First-principles data

Measurements on PdFe (CuAuI type, P4/mmm) find an ordered moment of 2.85 μB (for Fe). According to DFT (LDA), PdFe (Pm-3m) (remark: not the ground state) has a DOS near E_F (about ±0.2 eV) of 1.568 states/eV per atom, an avg. Fermi velocity v_F of 2.658 10⁵ m/s, a spin polarization near E_F of -85.29 % and a largest local spin magnetic moment μ_spin of 2.923 μB.

According to MACE-MPA-0+D3(BJ) (machine-learned potential), YSc2InN4 (R3m) has a formation enthalpy of -1.46 eV per atom.

At the DFT-r2SCAN level, cubic SrNbO3 shows a DOS near E_F (about ±0.2 eV) of 0.235 states/eV per atom.

According to DFT-PBEsol, MgCd2SeTe2 (Cm, No. 8) (+1.5% uniaxial strain along [010]) has a cell volume per atom of 31.8 Å³/atom.

At the HSEsol level, TiSn3O8 (Immm, No. 71) (-4.5% uniaxial strain along [100]) shows a computed energy gap of 3.58 eV.

According to DFT-PBE, CuMnSb (I-4m2, No. 119) has a cell parameter a of 4.319 Å, a c of 6.054 Å, a density ρ of 7.065 g/cm³, an average distance from each atom to its closest neighbor of 2.637 Å, a shortest Cu–X distance (X in the first shell) of 2.637 Å and a distance from copper to the furthest atom in its first coordination sphere of 2.637 Å.

According to mBJ, GaAl6P7 (Cm, No. 8) (remark: doubtful) has a conduction-band effective mass of 0.37 mₑ.

At the DFT-r2SCAN level, CuFeRh2F12 (P-1, No. 2) shows a largest local spin magnetic moment μ_spin of 3.995 μB.

At the DFT-r2SCAN level, NiVP2O8 (P21/m, No. 11) shows a largest local spin magnetic moment μ_spin of 1.730 μB.

According to PBE+D3(BJ), WMoS2Se2 (R3m) has a cell parameter a of 3.218 Å, a c of 37.14 Å, a density ρ of 7.505 g/cm³ and an average distance from each atom to its closest neighbor of 2.448 Å.

According to DFT (LDA), GeSb2S4 (I-4m2, No. 119) has a cell volume per atom of 22.1 Å³/atom.

According to PBE+D3(BJ), HfZrO4 (P-3m1, No. 164) (+4.5% shear strain between [1-100] and [11-20]) has an average distance from each atom to its closest neighbor of 2.086 Å, a shortest Zr–X distance (X in the first shell) of 2.090 Å and a distance from zirconium to the furthest atom in its first coordination sphere of 2.137 Å.

At the rigid-ion Morse (force field) level, GeSi2O6 (C222) (+1.5% uniaxial strain along [001]) shows a ΔE vs. the undeformed cell of 0.926 meV atom⁻¹ and a uniaxial tensile stress (negative in compression) of 1.363 GPa.

According to DFT-r2SCAN, Y2ScGaN4 (R-3m) (-4.5% uniaxial strain along [1-100]) has a computed minimum direct band gap of 1.676 eV.

According to DFT-PBE, Cs2FeCdGe6N6 (Fm-3m, No. 225) has a cell volume per atom of 30.9 Å³/atom.

According to SevenNet-0 (machine-learned potential), Nb2CN (R-3m) (+1% biaxial strain in the (10-10) plane) has a ΔE vs. the undeformed cell of 2.674 meV atom⁻¹ and a direction-averaged in-plane stress σ_ip (positive for tension) of 3.770 GPa.